* SnGeO4 (P21/c), (001) surface, 4.9 Å film: HSE06 electron affinity 6.1 eV